Simulation summary

Compound & Case & Method & Remark & Result \\
\hline
amorphous gallium-zinc oxide (1:2 Ga:Zn) & O atom (bonded to 4 Zn; 3.11 Å from the defect) at interstitial H (charge -1; as a hydroxyl; nearest metals Zn at 2.2 Å, Zn at 2.4 Å, Zn at 2.5 Å, Zn at 2.6 Å and Zn at 2.7 Å) & DFT (r2SCAN) & such values missed their lab check; a learned potential made the glass; metals trap two of the electrons, and in HSE06 such forms are almost never as stable as charge +1; includes a lasting rearrangement of the glass & electric quadrupole coupling constant C_Q of the O-17 nucleus -1.43 MHz; asymmetry η$_{Q}$ of the quadrupole coupling tensor 0.31 \\
amorphous In-Ga oxide (In:Ga = 1:5) & O atom (bonded to 3 Ga at 1.87 to 1.99 Å), defect-free, quenched sample 5 & r²SCAN with semicore states & such values missed their lab check; a learned potential made the glass & electric quadrupole coupling constant C_Q of the O-17 nucleus 4.99 MHz \\
a-In–Ga–Zn–O with cation ratio In:Ga:Zn = 3:2:1 & O atom (bonded to 1 In, 1 Ga and 1 Zn; 2.96 Å from the defect) at an O vacancy (charge +2; the missing O was bonded to 3 In; nearest metals In at 2.0 Å, In at 2.3 Å, In at 2.4 Å, Ga at 3.1 Å and Ga at 3.4 Å) & LAK on r²SCAN geometries & such values missed their lab check; a learned potential made the glass & electric quadrupole coupling constant C_Q of the O-17 nucleus 4.82 MHz \\
amorphous gallium-zinc oxide (2:1 Ga:Zn) & O atom (bonded to 2 Ga and 1 Zn; 3.39 Å from the defect) at interstitial H (charge -1; as H on metal; nearest metals Ga at 1.6 Å, Zn at 2.5 Å, Zn at 3.0 Å, Zn at 3.1 Å and Zn at 3.2 Å) & HSE06 on r²SCAN geometries & such values missed their lab check; a learned potential made the glass; usually not the lowest form at this charge & electric quadrupole coupling constant C_Q of the O-17 nucleus 5.18 MHz \\
amorphous gallium-zinc oxide (1:1 Ga:Zn) & O atom (bonded to 1 Ga and 2 Zn; 2.81 Å from the defect) at an O vacancy holding two H (charge +2; as one H on metal and a hydroxyl; the missing O was bonded to 1 Ga and 2 Zn; nearest metals Ga at 1.7 Å, Zn at 2.1 Å, Zn at 2.1 Å, Zn at 2.9 Å and Zn at 3.8 Å) & HSE06 on r²SCAN geometries & such values missed their lab check; a learned potential made the glass; the sign means little, as η is near 1 & electric quadrupole coupling constant C_Q of the O-17 nucleus 4.83 MHz \\
amorphous gallium-zinc oxide (5:1 Ga:Zn) & O atom (bonded to 3 Ga and 1 Zn at 1.85 to 2.19 Å), quenched structure 8, no defects & LAK on r²SCAN geometries & such values missed their lab check; a learned potential made the glass; the sign means little, as η is near 1 & electric quadrupole coupling constant C_Q of the O-17 nucleus 1.68 MHz \\
amorphous indium-gallium oxide (2:1 In:Ga) & O atom (bonded to 4 In; 3.26 Å from the defect) at interstitial H (charge +1; as a hydroxyl; nearest metals In at 2.5 Å, In at 2.6 Å, In at 2.8 Å, Ga at 2.9 Å and In at 3.0 Å) & HSE06 on r²SCAN geometries & such values missed their lab check; a learned potential made the glass; includes a lasting rearrangement of the glass & electric quadrupole coupling constant C_Q of the O-17 nucleus 1.39 MHz \\
amorphous indium-gallium oxide (1:2 In:Ga) & O atom (bonded to 3 In and 1 Ga; to 2 In and 1 Ga without the defect; 2.40 Å from the defect) at interstitial H (charge -1; as H on metal; nearest metals Ga at 1.8 Å, In at 2.0 Å, In at 2.1 Å, Ga at 3.0 Å and Ga at 3.6 Å) & LAK on r²SCAN geometries & such values missed their lab check; a learned potential made the glass; usually not the lowest form at this charge & electric quadrupole coupling constant C_Q of the O-17 nucleus 2.43 MHz \\
a-In–Ga–Zn–O with cation ratio In:Ga:Zn = 2:3:1 & O atom (bonded to 2 In and 1 Ga at 1.84 to 2.20 Å), quenched structure 5, no defects & LAK on r²SCAN geometries & such values missed their lab check; a learned potential made the glass & electric quadrupole coupling constant C_Q of the O-17 nucleus 4.78 MHz \\
amorphous indium-zinc oxide (1:2 In:Zn) & O atom (bonded to 1 In and 3 Zn; 3.53 Å from the defect) (the lower in coupling of 2 such) at an O vacancy holding one H (charge +1; as H on metal; the missing O was bonded to 4 Zn; nearest metals Zn at 1.9 Å, Zn at 1.9 Å, Zn at 2.4 Å, Zn at 3.1 Å and Zn at 3.2 Å) & LAK on r²SCAN geometries & such values missed their lab check; a learned potential made the glass & electric quadrupole coupling constant C_Q of the O-17 nucleus -1.37 MHz \\
amorphous indium-zinc oxide (5:1 In:Zn) & O atom (bonded to 4 In; 2.44 Å from the defect) at an O vacancy holding one H (charge +1; as H on metal; the missing O was bonded to 4 In; nearest metals In at 2.0 Å, In at 2.4 Å, In at 2.5 Å, In at 2.7 Å and Zn at 3.1 Å) & LAK on r²SCAN geometries & such values missed their lab check; a learned potential made the glass & electric quadrupole coupling constant C_Q of the O-17 nucleus 2.22 MHz \\
a-In–Ga–Zn–O with cation ratio In:Ga:Zn = 1:4:1 & O atom (bonded to 1 In and 2 Ga; 2.55 Å from the defect) at an O vacancy holding one H (charge -1; as H on metal; the missing O was bonded to 3 Ga; nearest metals Ga at 1.7 Å, Ga at 1.7 Å, Ga at 1.7 Å, Ga at 3.5 Å and Ga at 3.7 Å) & LAK on r²SCAN geometries & such values missed their lab check; a learned potential made the glass; metals trap two of the electrons, and in HSE06 such forms are almost never as stable as charge +1 & electric quadrupole coupling constant C_Q of the O-17 nucleus 6.00 MHz \\